First-principles data

At the DFT-PBEsol level, an In dopant on a Sn site (site 6 of 7) in orthorhombic Sn₇Ge₂Si₅ (Imm2, orthorhombic) (1 in 14) (remark: doubtful: it relaxed to a cell whose proportions differ from the given one's by over 8%) shows a substitution energy of 0.1 eV.
At the r2SCAN+SOC level, a Ga dopant on an In site in rhombohedral InSnSb₂ (R3̄m, rhombohedral) (1 in 7) (remark: doubtful: it includes the strain energy of another functional's geometry) shows a substitution energy of 0.3 eV.
According to DFT-r2SCAN, a Sb dopant on a S site in tetragonal HfS₂ (I4₁/amd, tetragonal) (1 in 16) (remark: doubtful: it includes the strain energy of another functional's geometry) has a substitution energy of 3.7 eV.
According to PET-OMAD-S (machine-learned potential), a Ge dopant on a Si site in tetragonal Pd₂Si (P4/nmm, tetragonal) (1 in 8) has a substitution energy of 0.5 eV.
At the DFT-PBEsol level, a Zn dopant on an Al site in monoclinic AgAlSe₂O₈ (C2/m, monoclinic) (1 in 4) shows a substitution energy of 4.7 eV.
According to DFT-r2SCAN, a Fe dopant on a Cu site (next to 3 In and 6 Y) in trigonal YCuIn (P31m, trigonal) (1 in 9) has a substitution energy of 1.1 eV.
At the DFT-r2SCAN level, Ag substituting for Ir in Ir2ZnAl (P4/mmm) (1 in 16) (remark: doubtful: it includes the strain energy of another functional's geometry) shows a substitution energy of 1.2 eV.
At the DFT-HSE06 level, a Lu dopant on a Sc site in cubic ScCu₅ (F4̄3m, cubic) (1 in 4) shows a substitution energy of -0.1 eV.
At the DFT-PBEsol level, Ta substituting for Hf in BaHfN2 (P4/nmm) (1 in 8) shows a substitution energy of 1.2 eV.
At the DFT-r2SCAN level, a P dopant on a N site (next to 3 In, 2 Sc and 1 Y) in orthorhombic Y₂ScInN₄ (Pmm2, orthorhombic) (1 in 16) shows a substitution energy of 1.7 eV.
At the PET-OMat-S+D3(BJ) (machine-learned potential) level, a Zn dopant on a Ga site in orthorhombic GaAlB₂As₄ (Amm2, orthorhombic) (1 in 4) shows a substitution energy of 0.3 eV.
At the DFT-PBEsol level, Y substituting for Sc in ScRh3B4 (P63/m) (1 in 4) shows a substitution energy of 0.7 eV.